A Zn atom (bonded to 4 O; to 5 O without the defect; 3.73 Å from the defect) at an O vacancy (charge 0; the missing O was bonded to 3 In and 2 Zn; nearest metals Zn at 1.6 Å, In at 1.9 Å, In at 2.4 Å, Zn at 2.4 Å and In at 2.7 Å) in amorphous indium zinc oxide with an atomic In:Zn ratio of 1:2 was studied in r²SCAN (remark: such values missed their lab check; a learned potential made the glass; includes a lasting rearrangement of the glass), where its quadrupole coupling C_Q of ⁶⁷Zn equals 15.3 MHz and its field-gradient asymmetry η equals 0.63.

Ru(Me-amd)(CO)2 adsorbed on Al/Ru-terminated RuAl(110) (Me-amd: N,N'-dimethylacetamidinate) was studied in rev-vdW-DF2, where its shortest bond from adsorbate Ru to surface Al equals 2.26 Å, its shortest bond from adsorbate Ru to surface Ru equals 2.90 Å, its shortest bond from adsorbate N to surface Ru equals 2.08 Å, its shortest bond from adsorbate C to surface Ru equals 1.90 Å, its longest Ru-N bond length within the adsorbate equals 2.17 Å and its longest C-N bond length within the adsorbate equals 1.47 Å.